DFT results

A neutral aluminum vacancy (V$_\text{Al}$) (next to 4 As) in Al$_{3}$As$_{2}$Sb (P6$_{3}$mc, hexagonal) (48-site supercell) was studied in r²SCAN, where its mean outward displacement of first-shell atoms from the defect site equals -0.057 Å and its maximum displacement of a host atom from its unrelaxed position equals 0.125 Å.
Neutral sulfur on the selenium site (S$_\text{Se}$) (site 2 of 6) in NbMo$_{3}$S$_{2}$Se$_{6}$ (Cm, monoclinic) (24-site supercell) was studied in r²SCAN+D3(BJ), where its mean outward displacement of first-shell atoms from the defect site equals -0.035 Å and its maximum displacement of a host atom from its unrelaxed position equals 0.037 Å.